{"formula": "an As vacancy with added F near the interface of Al2O3 on As-terminated In0.5Ga0.5As(001)", "case": "1.1 Å into the In0.5Ga0.5As from interface 1, the upper As-terminated (001) face of In0.5Ga0.5As against Al2O3", "xc": "HISS", "remark": "one site in one model; a metastable level in HSE06; the same calculation in HSE06 missed its lab check", "Fermi level position above the In0.5Ga0.5As VBM where the stable charge state changes between +1 and 0 [eV]": 0.54}